cubic Y2O3 (Ia-3), Mn migration by the interstitial mechanism, path: the lowest for long-range travel, charge +2 by DFT-PBEsol (remark: a rival form or path lies close; the supercell may bias an open shell's anisotropy; not checked against measurements) => lowest principal component of the activation elastic dipole tensor, transition state minus the orientation average of the ground state (positive if the crystal expands) -8.4 eV, middle eigenvalue of ΔP = P_saddle − ⟨P_ground state⟩, with ⟨ ⟩ the average over orientations (positive for lattice expansion) 1.2 eV, ΔP_max, largest principal elastic dipole of the transition state after subtracting the orientation-averaged ground-state dipole (positive for dilatation of the crystal) 3.6 eV
4H-SiC, vanadium-on-silicon substitution neighboring hydrogen at an interstitial site, 4H polytype, charge 0, spin 1, on the quasi-cubic site of Si, about Cs symmetry, nucleus: V with 1 H at 1.74 Å and 5 C at 1.97 to 2.54 Å, part of the defect and with the most spin by PBEsol on HSE06 geometries => site spin magnetisation (Voronoi-cell integration) 1.575 electrons
bare Pd(111) substrate, ordered monolayer of the thiol C12H26S (R-SH → RS* + ½ H2, R = dodecyl), molecular coverage 4.36 nm⁻², 2 per periodic cell by rev-vdW-DF2 (remark: this kind of calculation missed its lab check; r2SCAN+rVV10's magnetism here may be an artefact; such changes were mostly too negative) => ΔΦ -1.68 eV
As DB with three Ga back bonds near the HfO₂/(110) GaAs interface, 1.2 Å into the GaAs from interface 2, the lower (110) face of GaAs against HfO2, total charge 0, reaction: As• + H2O → As-OH + H by DFT-r2SCAN (remark: one path at one site in one model; the released atom ends up bonded, not free; an end point may not be fully relaxed; the end is hardly a minimum; more than one step, with one saddle converged; the path dips below its start; only H's modes are counted, with one too many at the saddle; not checked against measurements) => zero-point energy contribution to the forward reaction barrier for hydrogen (¹H) -0.103 eV, ΔE_ZPE‡ (forward, D) -0.073 eV, ΔE_ZPE,rev (H) 0.009 eV, ZPE(transition state) − ZPE(final state) for deuterium 0.006 eV, ΔE_ZPE (reaction, H) -0.112 eV, ZPE correction to ΔE_rxn with D in place of H -0.079 eV
diffusion of the pair of substitutional Cu and a vacancy on Ti sites along the Σ3 (111)[1-10] symmetric tilt grain boundary in rock-salt TiN by RPBE (remark: not checked against measurements) => E_seg relative to the same defect in bulk TiN (negative = bound) 0.15 eV
α-quartz SiO₂, sulfur–sodium defect pair (S(O)–Naᵢ), charge 0, spin 1/2, about C1 symmetry, nucleus: O with 2 Si at 1.59 to 1.70 Å and 1 Na at 2.17 Å, 1.7 Å from the atom with the most spin by DD-PBE0 on HSE06 geometries => ¹⁷O A_iso -27.5 MHz, ¹⁷O dipolar hyperfine coupling T (A∥ = a_iso + 2T) -2.21 MHz, eQV_zz/h at the ¹⁷O nucleus -5.85 MHz, site spin magnetisation (Voronoi-cell integration) 0.017 electrons
Rh(hfac)(CO)2 adsorbed on Rh(211) precovered with 5.6 CH3 per nm², 1.78 nm² cell, hfac: hexafluoroacetylacetonate by rev-vdW-DF2 => longest carbon-fluorine bond length in the adsorbate 1.36 Å
an intermediate of the gas-phase ligand exchange CuI + BCl3 → CuCl + BCl2I, singlet, with both the old and the new bonds by ωB97X-D3(BJ) => Cu-I bond length (bond that breaks during the reaction) 2.46 Å, copper-iodine bond order from Mayer analysis for the bond that the reaction breaks 0.70, B-Cl bond length (bond that breaks during the reaction) 1.93 Å, boron-chlorine bond order from Mayer analysis for the bond that the reaction breaks 0.86, separation of the copper and chlorine atoms between which the reaction forms a bond 2.27 Å, Cu-Cl Mayer bond order (bond formed by the reaction) 0.49
α-SnO (P4/nmm, no. 129), fluorine–hydrogen defect pair (F(O)–Hᵢ), charge +2, C1 symmetry, local vibrational mode: the 3rd highest of 3, a bend or wag of H across its bond to O by DFT-r2SCAN => proportion of the vibrational mode's kinetic energy localised on the hydrogen of the defect 0.95, fractional contribution to the kinetic energy of the mode from one oxygen atom located 0.98 Å from the defect hydrogen 0.04, vibration angle of the defect's H atom with respect to the c-axis 49 °
isolated slab with 6 metal-atom layers built from bulk ferroelectric Pca21 ZrO₂ in the (111) orientation, polar axis c, with 1 × (OH⁻ added on the positive face and H⁺ added on the negative face), doped with 1 Al for Zr and 1 interstitial H per 46 Å² cell, dopants in the middle layers by r2SCAN+rVV10 (remark: not checked against measurements) => mean bond-vector displacement upon doping in cation plane 1, counted from the positive polarization face 0.02 Å, mean bond-vector displacement upon doping in cation plane 2, counted from the positive polarization face 0.04 Å, mean bond-vector displacement upon doping in cation plane 3, counted from the positive polarization face 0.12 Å, mean bond-vector displacement upon doping in cation plane 4, counted from the positive polarization face 0.25 Å, mean bond-vector displacement upon doping in cation plane 5, counted from the positive polarization face 0.07 Å, mean bond-vector displacement upon doping in cation plane 6, counted from the positive polarization face 0.01 Å
gaseous WClBr, name: bromochlorotungsten by binary-encounter-Bethe (BEB) theory on G0W0 levels//ωB97X-D3(BJ) (remark: not checked against measurements; a ground state's spin is unsure) => total electron ionization cross section at 10 eV 0.335 Å², total electron ionization cross section at 12 eV 1.14 Å², total electron ionization cross section at 15 eV 3.58 Å², total electron ionization cross section at 20 eV 7.08 Å², total electron ionization cross section at 30 eV 11.1 Å², total electron ionization cross section at 50 eV 13.6 Å²
single Cu atom inserted into an organosilicate glass network (SiCOH) with a 2:3 ratio of methyl groups to Si atoms, charge state 0, averaged over cells by r2SCAN+rVV10 on r2SCAN geometries (remark: not checked against measurements; the glass is a bond-switching model; charge or spin leaves the guest in some cells; a lower path may be missing) => effective migration barrier over 10 Å, measured from the lowest site 1.03 eV
single interstitial Ni atom in a-Y₂Si₂O₇, averaged over the lowest-energy site in each cell by DFT-r2SCAN (remark: not checked against measurements; a learned potential made the glass) => (+3/+2) defect level above the top of the valence band 0.24 eV, (+2/+1) defect level above the top of the valence band 2.36 eV, (+1/0) defect level above the top of the valence band 3.00 eV, (0/-1) defect level above the top of the valence band 3.47 eV
Ge(111) with one H on each top Ge atom, etch step I(g) → I (on its neighbour Ge), with the surface's Ge-Ge (the named bond) parted, which frees GeI3 (the first reaction of I• near the Ge-Ge back bond of (*Ge)GeI3), periodic surface cell, 1.25 nm² in area by r2SCAN+rVV10 (remark: this method missed its lab check on barriers; a barrierless path may exist; a lower path may exist; another bond may react more easily; semilocal DFT tends to lower or remove radicals' barriers) => Ea from the adsorbed state 0.75 eV, activation barrier in the reverse direction 1.32 eV
the reaction TaCp2(NH)* → TaCp(NH)* + (Cp)* on N-terminated ε-TaN(10-11) by rev-vdW-DF2 (remark: this method puts whole depositions too far uphill) => reaction energy with each species adsorbed separately -0.58 eV
Ga₇AlAs₈ (F4̄3m, no. 216), zinc-on-gallium substitution (ZnGa), ordered alloy, 24g site, 4 As neighbours at a mean 2.46 Å by DD-RSH-CAM + a hydrogenic model with r2SCAN's band mass (remark: spin-orbit coupling matters here, and is left out; this method missed its lab check) => (0/-1) defect level above the top of the valence band 0.04 eV, (0/-1) defect level below the bottom of the conduction band 1.67 eV
wurtzite GaN (P63mc), Zn on Ga's site next to a vacancy of Ga, net spin 2 μB at charge 0 and 3 μB at charge -1, in a metastable form at charge 0 by DFT-r2SCAN (remark: the same atoms are lower as another defect; may be a broken-symmetry spin state; the spin is unsure; such barriers missed their lab check, and real ones can be far lower) => classical thermal barrier for electron capture from the 1D configuration-coordinate model, starting charge state 0 2.34 eV, Marcus activation energy for electron capture by the defect in charge state 0 2.06 eV, non-radiative hole-capture barrier by Marcus theory, starting from charge state -1 0.01 eV
HCl-induced Ge–O bond scission in GeF₃-OSi(OH)₃ (a cluster representing germanium silicate) in water, associative reaction path, 1 M etchant as a preformed complex, 3 added explicit waters by B3LYP-D4/C-PCM (remark: this method missed its lab check) => Gibbs free energy increase at 25 °C between the two points that define the ωB97M-V barrier 23.1 kJ/mol
atomic chlorine on the silicon-terminated (112) face of tetragonal WSi₂ precovered with oxygen at 12.1 atoms/nm², slab area 1.24 × 10⁻¹⁴ cm² per cell by rev-vdW-DF2 (remark: the surface itself rearranges; the layer rearranges into a higher form than its reference, and a lower one may exist; may include a further rebuilding of the surface) => net Bader charge of the adsorbate -0.73 e, ΔΦ (after minus before adsorption) -0.31 eV, highest-frequency harmonic mode of the adsorbate 383 1/cm
ZnO(0001) (wurtzite, hydroxylated, 5.6 bridging OH/nm²), surface Zn atom (bonded to 3 O, and to O of the adsorbate; 1.3 Å below the adsorbate-free surface's top heavy atom) beside the adsorbed product of the step O-ZnEt* + OH → O-Zn(OH)* + Et (earlier: ZnEt2 binds at O-H and loses Et as C2H6), adsorption density 0.92 nm⁻² by r2SCAN ΔSCF on r2SCAN+rVV10 geometries (remark: its lab check passed, but had no case like this; the slab has an unscreened polarization field; the slab's own field lowers the top's lines by roughly 0.2 eV against the substrate's; the product may have lower forms) => zinc 2p3/2 core-electron binding energy shift (ΔCEBE) from the same level in the substrate 0.38 eV, initial-state term of ΔEB(Zn 2p3/2) relative to the substrate line 0.23 eV
HCl/a-HfO₂ (coverage 7.5 nm⁻², clean starting surface), periodic surface cell, 1.20 nm² in area by r2SCAN+rVV10 (remark: a rebuilt layer, which a real surface needn't reach; one patch of a glass that a learned potential made) => number of back bonds broken in the simulation cell 6
HfZrO₄ (Pc, no. 7), aluminum–fluorine defect pair (AlHf–FO), polar orthorhombic phase, Hf and Zr in alternate (001) planes, charge -1, spin 1/2, on the O site with 2 Hf and 1 Zr at a mean 2.11 Å, about C1 symmetry, nucleus: Al with 5 O at 1.89 to 2.00 Å and 1 F at 1.93 Å, part of the defect, 4.05 Å from the atom with the most spin by DFT-HSE06 (remark: the isotropic part lacks core polarization) => a_iso(²⁷Al) 0.87 MHz, axial part b of the aluminum-27 hyperfine interaction (A∥ = A_iso + 2b) 0.23 MHz
HfO₂ (polar orthorhombic, No. 29) doped with Mg and Mo on 6.25% and 6.25% of the cation sites respectively, stress-free, one SQS (Hf₂₈Mg₂Mo₂O₆₄), homogeneous switching, polar layers become spacers and spacers become polar by DFT (LDA) (remark: not checked against measurements) => ΔE(reversed − initial), same dopant site occupancy 3.8 meV per formula unit, spontaneous polarization Ps (half the switched charge along c) 56.9 μC/cm2
amorphous In-Ga-Zn oxide (In:Ga:Zn = 3:2:1), O atom (bonded to 4 In; 2.39 Å from the defect) at an O vacancy (charge +2; the missing O was bonded to 3 In; nearest metals In at 2.0 Å, In at 2.3 Å, In at 2.4 Å, Ga at 3.1 Å and Ga at 3.4 Å) by HSE06 on r2SCAN geometries (remark: such values missed their lab check; a learned potential made the glass) => ¹⁷O C_Q 4.15 MHz